Calculated properties

A nanosheet of Ga₄N₃Cl₃ was studied in PBEsol (remark: doubtful), where its electron affinity equals 4.21 eV. Within r²SCAN, tetragonal PbAl₇ in P4/mmm, no. 123 is found to have a lowest optical phonon at the zone centre (negative if imaginary) of 69.90 cm⁻¹. Within PBEsol, orthorhombic Ag₂CuSn in Pmm2, no. 25 (uniaxially strained by +2% along [010]) is found to have a lattice constant a of 4.593 Å, a lattice constant b of 5.972 Å, a lattice constant c of 4.926 Å, a density of 9.783 g/cm³, a mean distance to the nearest neighbour of 2.815 Å and a shortest distance from Cu to its first shell of neighbours of 2.814 Å. Within r²SCAN, SnSi9 in R3m (on the lattice of GeSi9) is found to have a density of states within about 0.2 eV of the Fermi level of 0.064 states/eV per atom. monoclinic Co₃Ni₃Sn₄S₄ in Cm, no. 8 was studied in PET-OMat-S (machine-learned potential), where its lowest optical phonon at the zone centre (negative if imaginary) equals 62.57 cm⁻¹. Within EAM (force field), tetragonal Fe₆PtCo in P4/mmm, no. 123 ((110) plane strained biaxially by +3%) is found to have a volume of 11.7 Å³ per atom. Within rev-vdW-DF2, TaMoSe2Te2 in P-6m2 (+1.2% uniaxial strain along [1-100]) is found to have a mean transverse strain of -0.329 %. trigonal Fe₂Ni in P3̄m1, no. 164 ((0001) plane strained biaxially by +2%) was studied in LDA, where its computed band gap equals 0.00 eV.